With r2SCAN+U, we obtain for CrTiIrO6 (P42nm) a computed band gap of 0.10 eV.
Calculations on PaCo6Si4 (P-6m2) with r2SCAN yield a computed band gap of 0.00 eV.
Calculations on Ca3Cu2O4Br2 (No. 139) with HSE06 yield a computed band gap of 2.72 eV.
Calculations on AmCmV2O8 (No. 119) with HSE06 yield a computed band gap of 3.13 eV.
Calculations on Y8PTe4Se3 (No. 166) with r2SCAN+rVV10 yield a computed band gap of 0.00 eV.
Calculations on NaBaEuSi3O9 (P212121) with HSE06 yield a computed band gap of 3.76 eV.
With HSE06, we obtain for LiWF5 (No. 15) a computed band gap of 2.51 eV.
Calculations on ordered SrBr0.5Cl1.5 (No. 38) with HSE06 yield a computed band gap of 6.12 eV.
Calculations on K3PbCe2S6 (No. 12) with HSE06 yield a computed band gap of 0.28 eV.
With HSE06, we obtain for HgInVCl6 (No. 5) a computed band gap of 1.34 eV.
Calculations on VFeIrZn (No. 216) with HSE06 yield a computed band gap of 0.00 eV.
Calculations on Zr3VF15 (No. 167) with HSE06 yield a computed band gap of 3.74 eV.